First-principles data

## LaMnSbO6 (space group P312)
harmonic phonons (r2SCAN, with PBEsol+U's Born charges) results
r2SCAN frequency of the lowest optical mode at Γ (negative values denote imaginary frequencies): 120 1/cm
highest Γ-point phonon frequency without LO-TO splitting (r2SCAN): 692 1/cm
r2SCAN minimum phonon frequency ω_min over cell-doubling modes (< 0 if imaginary): 36 1/cm
softest unstable phonon frequency calculated with the r2SCAN functional (negative, or 0 if there is none): 0 1/cm
highest phonon frequency calculated with r2SCAN: 712 1/cm
r²SCAN mean phonon frequency: 378 1/cm

## intermetallic Au₃In₂Ga (space group Cmcm, No. 63)
r2SCAN meta-GGA results
ρ_calc: 11.83 g cm⁻³
energy relative to competing phases: 9 meV/atom
cohesive energy of the solid: 3.23 eV per atom
density of states at the Fermi level: 0.33 per eV per atom